First-principles data

r²SCAN predicts that Y$_6$C$_2$TeSe$_3$ (C2/m) has a formation energy of -1.5 eV atom⁻¹. r²SCAN+U predicts that MoP$_2$O$_7$ (P2$_1$/c) has a mean Bader atomic volume of molybdenum of 10.6 Å³, a mean Bader atomic volume of phosphorus of 2.8 Å³ and a mean Bader atomic volume of oxygen of 16.1 Å³.